First-principles data

When the formation of [Ru(C5H8NO2)(H2O)4]²⁺ and 2 H2O from [Ru(H2O)6]³⁺ and C5H8NO2⁻ in aqueous solution (ligand, in any protonation state: L-prolinate) is calculated with LC-ωPBE-D3(BJ)/SMD//B3LYP-D4 with no outer waters (remark: the same calculation in ωB97M-V/SMD missed its lab check; the method's mean absolute error on like measurements is 8.8 log units), the log10 K_assoc at T = 25 °C is 30.7. We ran PBE0-D3(BJ)/SMD//B3LYP-D4 with no outer waters on the aqueous equilibrium [Au(H2O)2]⁺ + C2O4²⁻ ⇌ [Au(C2O4)(H2O)]⁻ + H2O (ligand, in any protonation state: oxalate) (remark: the same calculation in ωB97M-V/SMD missed its lab check; the method's mean absolute error on like measurements is 8.8 log units) and found that its log10 K_assoc at T = 25 °C is 10.8. When the reaction [ZnCl3(H2O)]⁻ + Cl⁻ ⇌ [ZnCl4]²⁻ + H2O in aqueous solution is calculated with LC-ωPBE-D3(BJ)/SMD//B3LYP-D4 with no outer waters (remark: the same calculation in ωB97M-V/SMD missed its lab check; the method's mean absolute error on like measurements is 8.8 log units), the log10 K_assoc at T = 25 °C is 5.4. When [Cr(H2O)6]3+ + F- = [CrF(H2O)5]2+ + H2O (aqueous) is calculated with PBE0-D3(BJ)/SMD//B3LYP-D4 with no outer waters (remark: the same calculation in ωB97M-V/SMD missed its lab check; the method's mean absolute error on like measurements is 8.8 log units), the log10 K_assoc at T = 25 °C is 24.6. When the formation of [Fe(C6H5O3)(H2O)4]²⁺ and 2 H2O from [Fe(H2O)6]³⁺ and C6H5O3⁻ in aqueous solution (ligand, in any protonation state: maltolate) is calculated with ωB97M-V/SMD//B3LYP-D4 with no outer waters (remark: this method missed its lab check; the method's mean absolute error on like measurements is 8.1 log units), the log10 K_assoc at T = 25 °C is 29.4 and the standard Gibbs energy of reaction (Δ_rG°) at 25 °C is -167.7 kJ/mol. We ran r2SCAN-D4/SMD//B3LYP-D4 with 12 explicit outer waters on the formation of [YF6]³⁻ and H2O from [YF5(H2O)]²⁻ and F⁻ in aqueous solution (remark: the same calculation in ωB97M-V/SMD missed its lab check; the method's mean absolute error on like measurements is 1.9 log units) and found that its log10 K_assoc at T = 25 °C is 0.7. We ran PBE0-D3(BJ)/SMD//B3LYP-D4 with no outer waters on the substitution of CH2N5⁻ for H2O in aqueous [Fe(H2O)6]³⁺ to form [Fe(CH3N5)(OH)(H2O)4]²⁺ (ligand, in any protonation state: 5-aminotetrazolate) (remark: the same calculation in ωB97M-V/SMD missed its lab check; the method's mean absolute error on like measurements is 8.8 log units) and found that its log10 K_assoc at T = 25 °C is 19.7. We ran LC-ωPBE-D3(BJ)/SMD//B3LYP-D4 with no outer waters on the aqueous equilibrium [Ba(H2O)9]²⁺ + Cl⁻ ⇌ [BaCl(H2O)7]⁺ + 2 H2O (remark: the same calculation in ωB97M-V/SMD missed its lab check; the method's mean absolute error on like measurements is 8.8 log units) and found that its log10 K_assoc at T = 25 °C is 5.0.